We ran LC-ωPBE-D3(BJ)/SMD//B3LYP-D4 on the aqueous cleavage of the Si-N bond of SiF3-NHSiH3 (a cluster model of silicon nitride) by F⁻ (3 further explicit waters, etchant at 1 mol/L, associative path) (remark: this method missed its lab check; ωB97M-V's Si-N barriers are far below those from measured etch rates) and found that its Gibbs free energy barrier at 25 °C (largest rise from the reactants or any preceding minimum) is 44.9 kJ/mol and its log10 of the pseudo-first-order Eyring rate constant per bond in s⁻¹ at 25 °C and 1 mol/L etchant is 4.9.

When the Si-O bond-breaking reaction between the SiON model cluster Si(NHSiH3)2(OH)-OSiH3 and water in aqueous solution (associative route in pure H₂O, 3 explicit waters in addition to the reactants) is calculated with ωB97M-V/C-PCM//B3LYP-D4 (remark: this method missed its lab check), the Gibbs free energy barrier at 25 °C (largest rise from the reactants or any preceding minimum) is 95.1 kJ/mol and the log10 of the pseudo-first-order Eyring rate constant per bond in s⁻¹ at 25 °C in pure water is -3.9.

When the aqueous cleavage of the Si-Br bond of Si(SiH3)3-Br (a cluster model of silicon after a halogen's etch) by HF (no further explicit waters, etchant at 1 mol/L, direct path with no adduct) is calculated with ωB97M-V/SMD//B3LYP-D4 (remark: this method missed its lab check), the Gibbs free energy barrier at 25 °C (largest rise from the reactants or any preceding minimum) is 148.7 kJ/mol, the log10 of the pseudo-first-order Eyring rate constant per bond in s⁻¹ at 25 °C and 1 mol/L etchant is -13.3 and the log10 of the bimolecular Eyring rate constant per bond (L mol⁻¹ s⁻¹, 25 °C, dilute limit) is -13.3.

We ran PBE0-D3(BJ)/SMD//B3LYP-D4 on the aqueous cleavage of the Sn-N bond of Sn(OH)3-NHSn(OH)3 (a cluster model of the oxidised surface of a nitride of Sn) by HF (3 further explicit waters, etchant at 1 mol/L, a path on which the metal first binds the new group) (remark: this method missed its lab check; the metal has fewer neighbors than in many solids, so may react far more easily than its film; the metal may hold too few waters; ωB97M-V's barriers on metals are below measured ones; forms with a further bridge, which can be much lower, were left out) and found that its Gibbs free energy barrier at 25 °C (largest rise from the reactants or any preceding minimum) is 53.9 kJ/mol and its log10 of the pseudo-first-order Eyring rate constant per bond in s⁻¹ at 25 °C and 1 mol/L etchant is 3.3.